Computed values

| crystal | system | method | remark | splitting of the top two valence bands at K [meV] | mean electrostatic potential at the upper layer's atoms minus the lower's [mV] |
|---|---|---|---|---|---|
| a bilayer of MoSSe (S-Mo-Se from the bottom) on MoSSe (Se-Mo-S from the bottom) in AbA BcB stacking | at -4% biaxial strain, sites lettered from the bottom, anions in capitals | rev-vdW-DF2 with spin-orbit coupling | not checked against measurements | 64 | -60.9 |